DFT results

We ran HSE06 hybrid DFT on Ni₂AuSn₂ in P3m1 (12 GPa) and found that its lowest optical phonon at the zone centre (negative if imaginary) is 89.67 cm⁻¹.

We ran DFT (PBEsol) on Y4Al3GaO12 in P-1 and found that its volume is 10.3 Å³/atom.